MgAg2 in #12, (110) facet, thickness t = 11.9 Å by DFT (PBE) (remark: doubtful) → density of states within about 0.2 eV of the Fermi level 0.396 states/eV per atom
Pt3Pd2 in #166 by DFT (PBEsol) → density of states within about 0.2 eV of the Fermi level 1.801 states/eV per atom
Al, (111)-oriented film, ≈12-Å-thick layer by r2SCAN meta-GGA → density of states within about 0.2 eV of the Fermi level 0.473 states/eV per atom
MgSc2Ga2 in #127, (100) facet, thickness t = 10.9 Å by r2SCAN meta-GGA (remark: doubtful) → density of states within about 0.2 eV of the Fermi level 0.780 states/eV per atom
ZrSi2 in #70, (001) facet, thickness t = 4.5 Å by DFT (PBEsol) (remark: doubtful) → density of states within about 0.2 eV of the Fermi level 0.823 states/eV per atom
PdNiSi2 in #31 by DFT (PBEsol) → density of states within about 0.2 eV of the Fermi level 0.292 states/eV per atom, shear modulus (Hill average) 69.43 GPa, Young's modulus (Hill average) 184.1 GPa, Poisson's ratio (Hill average) 0.326, longitudinal speed of sound in a polycrystal 6.224 km/s, transverse speed of sound in a polycrystal 3.165 km/s
AgCu2 in #164 by PBEsol+D3(BJ) → density of states within about 0.2 eV of the Fermi level 0.296 states/eV per atom, mean Fermi velocity 11.03 10⁵ m/s
W3MoSTe7 in Pm, sheet, 1 layer by PBE+rVV10L → density of states within about 0.2 eV of the Fermi level 0.266 states/eV per atom
WMoN2 in #44, (100) facet, thickness t = 8.6 Å by r2SCAN meta-GGA → density of states within about 0.2 eV of the Fermi level 0.516 states/eV per atom
TaNbC, (11-20) film, about 9 Å thick, with V for the outermost Ta by r2SCAN meta-GGA → density of states within about 0.2 eV of the Fermi level 0.430 states/eV per atom, spin polarisation near the Fermi level 9.46 %, largest spin moment on one atom 1.101 μB
Ti4CN3 in P4/mmm by DFT (PBEsol) → density of states within about 0.2 eV of the Fermi level 0.382 states/eV per atom, shear modulus (Hill average) 207.5 GPa, Young's modulus (Hill average) 502.9 GPa, elastic constant C11 554.1 GPa, elastic constant C12 197.2 GPa, elastic constant C13 123.2 GPa
AgAl3, (010)-oriented film, approx. thickness: 12 Å, orientation: {110} (parent cubic basis) by DFT (PBE) (remark: doubtful) → density of states within about 0.2 eV of the Fermi level 0.473 states/eV per atom
Mg3Au in #194 by DFT (PBEsol) → density of states within about 0.2 eV of the Fermi level 0.309 states/eV per atom
CaNi2As2 in #139, (100) facet, thickness t = 4.1 Å by PW91 → density of states within about 0.2 eV of the Fermi level 0.558 states/eV per atom
PdSi in #59, (001) facet, thickness t = 5.0 Å by WC → density of states within about 0.2 eV of the Fermi level 0.421 states/eV per atom
Be2Mn in P63/mmc, (10-10) surface, 7.1 Å film by DFT (PBE) (remark: doubtful) → density of states within about 0.2 eV of the Fermi level 0.791 states/eV per atom